Computed values

Task: estimate the DFT (r2SCAN) result for Mg6ZnAl (space group P-6m2).
Answer: plasma energy 5.78 eV, root mean square (RMS) electron velocity on the Fermi surface 8.71 ×10⁵ m/s, bulk resistivity × electron mean free path 13.8 ×10⁻¹⁶ Ω m², smallest intraband plasma frequency 5.30 eV, highest plasma frequency ω_p in any direction 6.01 eV and ρλ product along the best axis 13.0 ×10⁻¹⁶ Ω m²

Q: What does DFT (r2SCAN) give for V₂Ru₃Si₂ (space group #160)?
A: The plasma energy is 0.31 eV, the root mean square (RMS) electron velocity on the Fermi surface is 1.62 ×10⁵ m/s, the bulk resistivity × electron mean free path is 878 ×10⁻¹⁶ Ω m², the smallest intraband plasma frequency is 0.28 eV, the highest plasma frequency ω_p in any direction is 0.33 eV and the ρλ product along the best axis is 774 ×10⁻¹⁶ Ω m².

Task: estimate the DFT (r2SCAN) result for Cu12Au3Zn (space group P4/mmm).
Answer: plasma energy 7.82 eV, root mean square (RMS) electron velocity on the Fermi surface 10.3 ×10⁵ m/s, bulk resistivity × electron mean free path 8.55 ×10⁻¹⁶ Ω m², smallest intraband plasma frequency 7.77 eV, highest plasma frequency ω_p in any direction 7.93 eV and ρλ product along the best axis 8.52 ×10⁻¹⁶ Ω m²

Q: What does DFT (r2SCAN) give for Hf₃TiC₂Se₂ (space group #156)?
A: The plasma energy is 2.80 eV, the root mean square (RMS) electron velocity on the Fermi surface is 4.82 ×10⁵ m/s, the bulk resistivity × electron mean free path is 34.6 ×10⁻¹⁶ Ω m², the smallest intraband plasma frequency is 2.10 eV, the highest plasma frequency ω_p in any direction is 3.08 eV and the ρλ product along the best axis is 28.0 ×10⁻¹⁶ Ω m².

Q: What does DFT (r2SCAN) give for MgHf₅Ir₆ (space group #71)?
A: The plasma energy is 4.80 eV, the root mean square (RMS) electron velocity on the Fermi surface is 5.64 ×10⁵ m/s, the bulk resistivity × electron mean free path is 12.9 ×10⁻¹⁶ Ω m², the smallest intraband plasma frequency is 2.90 eV, the highest plasma frequency ω_p in any direction is 7.21 eV and the ρλ product along the best axis is 5.90 ×10⁻¹⁶ Ω m².

Task: estimate the DFT (r2SCAN) result for ScAuAl₂ (space group #63).
Answer: plasma energy 4.55 eV, root mean square (RMS) electron velocity on the Fermi surface 5.56 ×10⁵ m/s, bulk resistivity × electron mean free path 14.8 ×10⁻¹⁶ Ω m², smallest intraband plasma frequency 2.90 eV, highest plasma frequency ω_p in any direction 5.77 eV and ρλ product along the best axis 10.2 ×10⁻¹⁶ Ω m²

Task: estimate the DFT (r2SCAN) result for Ni₄CuN (space group #15).
Answer: plasma energy 2.85 eV, root mean square (RMS) electron velocity on the Fermi surface 2.39 ×10⁵ m/s, bulk resistivity × electron mean free path 15.1 ×10⁻¹⁶ Ω m², smallest intraband plasma frequency 2.42 eV, highest plasma frequency ω_p in any direction 3.31 eV and ρλ product along the best axis 11.5 ×10⁻¹⁶ Ω m²

Task: estimate the DFT (r2SCAN) result for YPt₃Al₉ (space group #155).
Answer: plasma energy 3.33 eV, root mean square (RMS) electron velocity on the Fermi surface 7.36 ×10⁵ m/s, bulk resistivity × electron mean free path 33.8 ×10⁻¹⁶ Ω m², smallest intraband plasma frequency 2.76 eV, highest plasma frequency ω_p in any direction 3.58 eV and ρλ product along the best axis 29.4 ×10⁻¹⁶ Ω m²

Task: estimate the DFT (r2SCAN) result for YFeNiSi₂ (space group #119).
Answer: plasma energy 3.02 eV, root mean square (RMS) electron velocity on the Fermi surface 3.13 ×10⁵ m/s, bulk resistivity × electron mean free path 17.3 ×10⁻¹⁶ Ω m², smallest intraband plasma frequency 3.01 eV, highest plasma frequency ω_p in any direction 3.03 eV and ρλ product along the best axis 16.8 ×10⁻¹⁶ Ω m²

Task: estimate the DFT (r2SCAN) result for Ca₁₀Pt₇Ge₃ (space group #193).
Answer: plasma energy 1.17 eV, root mean square (RMS) electron velocity on the Fermi surface 2.66 ×10⁵ m/s, bulk resistivity × electron mean free path 103 ×10⁻¹⁶ Ω m², smallest intraband plasma frequency 1.04 eV, highest plasma frequency ω_p in any direction 1.38 eV and ρλ product along the best axis 75.5 ×10⁻¹⁶ Ω m²

Q: What does DFT (r2SCAN) give for CaPdAu₂ (space group #166)?
A: The plasma energy is 4.57 eV, the root mean square (RMS) electron velocity on the Fermi surface is 7.32 ×10⁵ m/s, the bulk resistivity × electron mean free path is 18.4 ×10⁻¹⁶ Ω m², the smallest intraband plasma frequency is 3.98 eV, the highest plasma frequency ω_p in any direction is 4.83 eV and the ρλ product along the best axis is 17.6 ×10⁻¹⁶ Ω m².

Task: estimate the DFT (r2SCAN) result for Sc2Rh12Si7 (space group P-3).
Answer: plasma energy 2.43 eV, root mean square (RMS) electron velocity on the Fermi surface 3.32 ×10⁵ m/s, bulk resistivity × electron mean free path 29.6 ×10⁻¹⁶ Ω m², smallest intraband plasma frequency 2.20 eV, highest plasma frequency ω_p in any direction 2.83 eV and ρλ product along the best axis 22.7 ×10⁻¹⁶ Ω m²

Q: What does DFT (r2SCAN) give for Co₃RhSb₄ (space group #10)?
A: The plasma energy is 3.19 eV, the root mean square (RMS) electron velocity on the Fermi surface is 3.71 ×10⁵ m/s, the bulk resistivity × electron mean free path is 19.2 ×10⁻¹⁶ Ω m², the smallest intraband plasma frequency is 3.16 eV, the highest plasma frequency ω_p in any direction is 3.22 eV and the ρλ product along the best axis is 18.0 ×10⁻¹⁶ Ω m².

Q: What does DFT (r2SCAN) give for ZrNiSb (space group F-43m)?
A: The plasma energy is 4.49 eV, the root mean square (RMS) electron velocity on the Fermi surface is 5.12 ×10⁵ m/s and the bulk resistivity × electron mean free path is 12.7 ×10⁻¹⁶ Ω m².

Q: What does DFT (r2SCAN) give for Mg₆Ga₅N (space group #167)?
A: The plasma energy is 3.00 eV, the root mean square (RMS) electron velocity on the Fermi surface is 4.96 ×10⁵ m/s, the bulk resistivity × electron mean free path is 29.6 ×10⁻¹⁶ Ω m², the smallest intraband plasma frequency is 2.76 eV, the highest plasma frequency ω_p in any direction is 3.44 eV and the ρλ product along the best axis is 25.5 ×10⁻¹⁶ Ω m².

Q: What does DFT (r2SCAN) give for WIrB4 (space group P-6m2)?
A: The plasma energy is 4.78 eV, the root mean square (RMS) electron velocity on the Fermi surface is 5.20 ×10⁵ m/s, the bulk resistivity × electron mean free path is 11.6 ×10⁻¹⁶ Ω m², the smallest intraband plasma frequency is 3.58 eV, the highest plasma frequency ω_p in any direction is 6.55 eV and the ρλ product along the best axis is 6.97 ×10⁻¹⁶ Ω m².

Q: What does DFT (r2SCAN) give for Y₂CoIr₃P₄ (space group #115)?
A: The plasma energy is 3.03 eV, the root mean square (RMS) electron velocity on the Fermi surface is 3.60 ×10⁵ m/s, the bulk resistivity × electron mean free path is 22.3 ×10⁻¹⁶ Ω m², the smallest intraband plasma frequency is 2.45 eV, the highest plasma frequency ω_p in any direction is 3.29 eV and the ρλ product along the best axis is 19.7 ×10⁻¹⁶ Ω m².

Task: estimate the DFT (r2SCAN) result for V₆SnAs (space group #200).
Answer: plasma energy 3.07 eV, root mean square (RMS) electron velocity on the Fermi surface 2.64 ×10⁵ m/s and bulk resistivity × electron mean free path 15.3 ×10⁻¹⁶ Ω m²

Task: estimate the DFT (r2SCAN) result for La₂NiRh₃ (space group #166).
Answer: plasma energy 3.29 eV, root mean square (RMS) electron velocity on the Fermi surface 3.85 ×10⁵ m/s, bulk resistivity × electron mean free path 18.3 ×10⁻¹⁶ Ω m², smallest intraband plasma frequency 3.13 eV, highest plasma frequency ω_p in any direction 3.37 eV and ρλ product along the best axis 17.6 ×10⁻¹⁶ Ω m²

Task: estimate the DFT (r2SCAN) result for YPd₇Cu₅ (space group #44).
Answer: plasma energy 3.90 eV, root mean square (RMS) electron velocity on the Fermi surface 5.50 ×10⁵ m/s, bulk resistivity × electron mean free path 18.9 ×10⁻¹⁶ Ω m², smallest intraband plasma frequency 3.66 eV, highest plasma frequency ω_p in any direction 4.32 eV and ρλ product along the best axis 15.5 ×10⁻¹⁶ Ω m²

Task: estimate the r2SCAN+U result for Ag₇NiF₁₂ (space group #148).
Answer: plasma energy 0.76 eV, root mean square (RMS) electron velocity on the Fermi surface 1.19 ×10⁵ m/s, bulk resistivity × electron mean free path 108 ×10⁻¹⁶ Ω m², smallest intraband plasma frequency 0.73 eV, highest plasma frequency ω_p in any direction 0.78 eV and ρλ product along the best axis 106 ×10⁻¹⁶ Ω m²

Q: What does DFT (r2SCAN) give for NbNiSn (space group P63/mmc)?
A: The plasma energy is 2.76 eV, the root mean square (RMS) electron velocity on the Fermi surface is 2.63 ×10⁵ m/s, the bulk resistivity × electron mean free path is 18.9 ×10⁻¹⁶ Ω m², the smallest intraband plasma frequency is 2.39 eV, the highest plasma frequency ω_p in any direction is 3.38 eV and the ρλ product along the best axis is 13.0 ×10⁻¹⁶ Ω m².

Task: estimate the DFT (r2SCAN) result for GaRhO4 (space group P21/c).
Answer: plasma energy 0.90 eV, root mean square (RMS) electron velocity on the Fermi surface 1.82 ×10⁵ m/s, bulk resistivity × electron mean free path 120 ×10⁻¹⁶ Ω m², smallest intraband plasma frequency 0.50 eV, highest plasma frequency ω_p in any direction 1.17 eV and ρλ product along the best axis 77.9 ×10⁻¹⁶ Ω m²

Task: estimate the DFT (r2SCAN) result for V₆MnGe (space group #200).
Answer: plasma energy 3.12 eV, root mean square (RMS) electron velocity on the Fermi surface 2.53 ×10⁵ m/s, bulk resistivity × electron mean free path 13.7 ×10⁻¹⁶ Ω m² and current spin polarization 27 %

Task: estimate the r2SCAN+rVV10 result for thallium monosulfide (TlS) (space group #166).
Answer: plasma energy 1.17 eV, root mean square (RMS) electron velocity on the Fermi surface 4.32 ×10⁵ m/s, bulk resistivity × electron mean free path 167 ×10⁻¹⁶ Ω m², smallest intraband plasma frequency 0.85 eV, highest plasma frequency ω_p in any direction 1.63 eV and ρλ product along the best axis 89.6 ×10⁻¹⁶ Ω m²

Task: estimate the DFT (r2SCAN) result for Mg₂Zr₂CuAgAu₂ (space group #115).
Answer: plasma energy 3.99 eV, root mean square (RMS) electron velocity on the Fermi surface 5.16 ×10⁵ m/s, bulk resistivity × electron mean free path 16.8 ×10⁻¹⁶ Ω m², smallest intraband plasma frequency 3.87 eV, highest plasma frequency ω_p in any direction 4.04 eV and ρλ product along the best axis 16.5 ×10⁻¹⁶ Ω m²

Task: estimate the DFT (r2SCAN) result for Pd2Al (space group Pnma).
Answer: plasma energy 5.04 eV, root mean square (RMS) electron velocity on the Fermi surface 6.12 ×10⁵ m/s, bulk resistivity × electron mean free path 12.9 ×10⁻¹⁶ Ω m², smallest intraband plasma frequency 3.89 eV, highest plasma frequency ω_p in any direction 5.84 eV and ρλ product along the best axis 10.9 ×10⁻¹⁶ Ω m²

Q: What does DFT (r2SCAN) give for Zr5ZnGe3 (space group P63/mcm)?
A: The plasma energy is 3.05 eV, the root mean square (RMS) electron velocity on the Fermi surface is 3.27 ×10⁵ m/s, the bulk resistivity × electron mean free path is 18.6 ×10⁻¹⁶ Ω m², the smallest intraband plasma frequency is 2.17 eV, the highest plasma frequency ω_p in any direction is 4.31 eV and the ρλ product along the best axis is 9.97 ×10⁻¹⁶ Ω m².

Task: estimate the DFT (r2SCAN) result for Mg₄AgGa₅ (space group #123).
Answer: plasma energy 8.07 eV, root mean square (RMS) electron velocity on the Fermi surface 12.0 ×10⁵ m/s, bulk resistivity × electron mean free path 9.66 ×10⁻¹⁶ Ω m², smallest intraband plasma frequency 6.56 eV, highest plasma frequency ω_p in any direction 8.73 eV and ρλ product along the best axis 8.39 ×10⁻¹⁶ Ω m²

Q: What does DFT (r2SCAN) give for Nb₄MoSi₃ (space group #140)?
A: The plasma energy is 3.06 eV, the root mean square (RMS) electron velocity on the Fermi surface is 3.04 ×10⁵ m/s, the bulk resistivity × electron mean free path is 17.4 ×10⁻¹⁶ Ω m², the smallest intraband plasma frequency is 2.63 eV, the highest plasma frequency ω_p in any direction is 3.78 eV and the ρλ product along the best axis is 11.5 ×10⁻¹⁶ Ω m².

Q: What does r2SCAN+rVV10 give for BaCuSnP (space group #129)?
A: The plasma energy is 4.95 eV, the root mean square (RMS) electron velocity on the Fermi surface is 6.10 ×10⁵ m/s, the bulk resistivity × electron mean free path is 15.3 ×10⁻¹⁶ Ω m², the smallest intraband plasma frequency is 1.14 eV, the highest plasma frequency ω_p in any direction is 6.01 eV and the ρλ product along the best axis is 10.6 ×10⁻¹⁶ Ω m².

Task: estimate the DFT (r2SCAN) result for Nb₂Co (space group #140).
Answer: plasma energy 3.73 eV, root mean square (RMS) electron velocity on the Fermi surface 3.21 ×10⁵ m/s, bulk resistivity × electron mean free path 12.6 ×10⁻¹⁶ Ω m², smallest intraband plasma frequency 3.71 eV, highest plasma frequency ω_p in any direction 3.74 eV and ρλ product along the best axis 11.6 ×10⁻¹⁶ Ω m²